Calculated properties

Crystal, Symmetry, Theory, Result
Cs₂SiOS₂, P-1, r²SCAN+rVV10 shifted to the HSE06 gap, refractive index at 589 nm (at 30° from a) 1.78; refractive index at 589 nm (at 17° from c) 1.82; refractive index at 589 nm (at 31° from b) 1.93
Rb₂O₂H₂SeCl₄, Cmc2₁, r2SCAN meta-GGA, hole mass (along b) 1.5 m_e; hole mass (along a) 1.6 m_e; hole mass (along c) 9.2 m_e